Computed values

We ran r²SCAN on LaPd3 on ZnO(000-1) and found that its interfacial energy is -0.08 J/m2.
We ran r²SCAN on the InGaP$_2$(110)/Tm interface and found that its interfacial energy is -3.59 J/m2.
We ran r²SCAN on the Ga$_2$AsSb(110)/Cd interface and found that its interfacial energy is 0.47 J/m2.
When the β-Ga$_2$O$_3$(001)/La$_3$In interface is calculated with r²SCAN, the interfacial energy is -4.77 J/m2.
We ran r²SCAN on the AlGaAs$_2$(110)/PtSn$_2$ interface and found that its interfacial energy is 0.80 J/m2.
When the Si(111)/La$_5$Si$_3$ interface, with Sn segregation is calculated with r²SCAN, the interfacial energy is -0.17 J/m2.
When La3In on Ge(110) is calculated with r²SCAN, the interfacial energy is -1.91 J/m2.
When Pd2Ge on Ge(111) is calculated with r²SCAN, the interfacial energy is 0.76 J/m2.